Computed values

Compound & Case & Functional & Remark & d$_{min}$(Ti–N) [Å] & Longest Ti-N bond distance [Å] & Bonded Ti–H distance [Å] \\
\hline
bare TiN(100) surface & surface Ti atom (bonded to 5 N and H; 0.1 Å below the adsorbate-free surface's top heavy atom; one of 3 alike) beside the adsorbed product of the step SiH3(NSi2H6) → SiH3* + NSi2H6*, θ = 0.86 nm⁻² & r2SCAN+rVV10 & the program warned about the relaxation's electronic state; the product may have lower forms & 2.04 & 2.15 & 2.11 \\